First-principles data

gaseous RuCp(SiH3)(CO), name: carbonyl(cyclopentadienyl)(silyl)ruthenium; B2GP-PLYP-D3(BJ)//ωB97X-D3(BJ) (remark: not checked against measurements); vertical ionization potential 8.19 eV; adiabatic ionization potential 7.38 eV; electron affinity (vertical) 0.49 eV; AEA (anion rearranges) 1.20 eV; vertical detachment energy of the rearranged negative ion 2.33 eV
gaseous Ta(SiH3)Cl4, name: tetrachloro(silyl)tantalum; PBE0-D3(BJ)//ωB97X-D3(BJ) (remark: not checked against measurements); vertical ionization potential 9.40 eV; first adiabatic ionization energy (cation relaxes to a rearranged structure) 8.02 eV; electron affinity (vertical) 1.92 eV; adiabatic electron affinity 2.32 eV; anion vertical electron detachment energy (VEDE) 2.75 eV
gaseous AlH(NCO), name: hydrido(isocyanato)aluminium; PBE0-D3(BJ)//ωB97X-D3(BJ) (remark: not checked against measurements); vertical ionization potential 8.25 eV; adiabatic ionization potential 7.40 eV; electron affinity (vertical) 1.11 eV; adiabatic electron affinity 1.53 eV; anion vertical electron detachment energy (VEDE) 1.89 eV
gaseous SiCl(NMe2)2, name: chlorobis(dimethylamido)silicon; ωB97M-V//ωB97X-D3(BJ) (remark: not checked against measurements); vertical ionization potential 7.11 eV; adiabatic ionization potential 5.67 eV; electron affinity (vertical) 0.74 eV; adiabatic electron affinity 1.74 eV; anion vertical electron detachment energy (VEDE) 2.42 eV
gaseous BCl3(OMe2), name: trichloro(dimethyl ether)boron; ωB97M-V//ωB97X-D3(BJ) (remark: not checked against measurements); vertical ionization potential 10.38 eV; adiabatic ionization potential 9.84 eV; adiabatic electron affinity for forming the anion as weakly bound fragments 1.72 eV
gaseous TiCp(OH)2, name: (cyclopentadienyl)dihydroxotitanium; ωB97M-V//ωB97X-D3(BJ) (remark: not checked against measurements); vertical ionization potential 7.02 eV; adiabatic ionization potential 6.86 eV
gaseous VOBr3, name: tribromooxovanadium; CCSD(T)//ωB97X-D3(BJ) (remark: not checked against measurements; spin-contaminated); vertical ionization potential 10.70 eV
gaseous Me2S, name: dimethyl sulfide; CCSD(T)//ωB97X-D3(BJ); vertical ionization potential 8.74 eV; adiabatic ionization potential 8.65 eV